Simulation summary

rMS-RPBEl run on Fe2PdNi (I4/mmm), (100) surface, 7.2 Å film (remark: doubtful: it includes the strain energy of another functional's geometry) finished: surface energy = 2.15 J/m²
r²SCAN+rVV10 run on VTiGe (101) (P4/nmm), d_slab = 9.5 Å finished: surface energy = 3.05 J/m²
LDA run on zinc-blende InP (110) (F-43m), d_slab = 18.7 Å (remark: doubtful: it includes the strain energy of another functional's geometry) finished: surface energy = 0.78 J/m²; vs measured: surface energy = 0.86 J/m² (single crystal, (110) face, indentation bend fracture)
r2SCAN run on CoFe7 (100) (I4/mmm), d_slab = 7.9 Å finished: surface energy = 2.57 J/m²
MACE-MPA-0 (machine-learned potential) run on Al3GaAsSb3 (11-20) (P3m1), d_slab = 4.3 Å finished: surface energy = 0.43 J/m²
r²SCAN+SOC run on Tl2Li3Br5 (010) (C2/m), d_slab = 8.3 Å (remark: doubtful: it includes the strain energy of another functional's geometry) finished: surface energy = 0.19 J/m²
r²SCAN+rVV10 run on RaSr2F6 (I4/mmm), (100) surface, 4.2 Å film finished: surface energy = 0.58 J/m²
PET-MAD-S 1.6 (machine-learned potential) run on GaNbHf2 (110) (P4/mmm), d_slab = 7.3 Å finished: surface energy = 1.98 J/m²
PET-OMat-S (machine-learned potential) run on Ta3Cr (P4/mmm), (110) surface, 8.9 Å film finished: surface energy = 2.37 J/m²
r2SCAN run on BiLaO4 (001) (C2/c), d_slab = 10.3 Å finished: surface energy = 1.04 J/m²
optB88-vdW run on SrMn2C2 (I4/mmm), (100) surface, 7.1 Å film (remark: doubtful: it includes the strain energy of another functional's geometry) finished: surface energy = 2.01 J/m²
PBEsol run on LaCu2InGe (P4/nmm), (100) surface, 8.5 Å film finished: surface energy = 1.31 J/m²
MS-PBEl run on NbPtGe (P-6m2), (11-20) surface, 12.9 Å film (remark: doubtful: it includes the strain energy of another functional's geometry) finished: surface energy = 1.67 J/m²
r²SCAN+rVV10 run on In8CuAgNi2 (110) (P422), d_slab = 4.6 Å finished: surface energy = 0.88 J/m²
PBEsol run on Au2Pt (11-20) (P-3m1), d_slab = 5.7 Å finished: surface energy = 1.62 J/m²
HSE06 run on ZrCr2Al4 (I4/mmm), (101) surface, 11.8 Å film (remark: doubtful: it includes the strain energy of another functional's geometry) finished: surface energy = 1.79 J/m²
LDA run on Cu3Ir2 (10-11) (R-3m), d_slab = 6.9 Å (remark: doubtful: it includes the strain energy of another functional's geometry) finished: surface energy = 2.94 J/m²
r²SCAN+rVV10 run on CoMgO3 (0001) (R-3), d_slab = 18.0 Å (remark: doubtful: it includes the strain energy of another functional's geometry) finished: surface energy = 1.26 J/m²
LDA run on ZnBa2 (110) (I4/mmm), d_slab = 11.5 Å (remark: doubtful: it includes the strain energy of another functional's geometry) finished: surface energy = 0.66 J/m²
r²SCAN+rVV10 run on Ni4PtCo4 (110) (I4/mmm), d_slab = 21.2 Å (remark: doubtful: it includes the strain energy of another functional's geometry) finished: surface energy = 3.07 J/m²
HSE06 run on NaLaTiO4 (P4/nmm), (100) surface, 3.7 Å film finished: surface energy = 0.71 J/m²
r2SCAN run on CuNiNb6 (100) (I4/mmm), d_slab = 11.6 Å finished: surface energy = 2.23 J/m²
PBEsol run on Zr4N (110) (Cmce), d_slab = 11.1 Å finished: surface energy = 2.34 J/m²
rev-vdW-DF2 run on pyrite-type GeN2 (Pa-3), (001) surface, 7.0 Å film finished: surface energy = 1.96 J/m²